Calculated properties

## Ag2Hg2InAsSe6 (Cm, #8), (100)-oriented surface
r2SCAN+rVV10 results
surface energy: 0.35 J/m²

## ZnMoN2 (P63mc)
r2SCANh results
computed least direct gap: 2.04 eV
computed band gap with spin-orbit coupling: 0.54 eV
density: 7.55 g/cm³
energy above competing phases: 6 meV/atom

## chalcopyrite MgSnAs2, temperature: 300
r2SCAN+rVV10 results
lattice thermal conductivity along c at 300 K by the Boltzmann equation in r2SCAN: 13.47 W/(m K)
rise in the lattice thermal conductivity in r2SCAN with dispersion forces at 300 K with one isotope of each element: 2.0 %

## Ba2Ir3Si5 (Ibam, #72)
r²SCAN results
volume: 18.9 Å³ per atom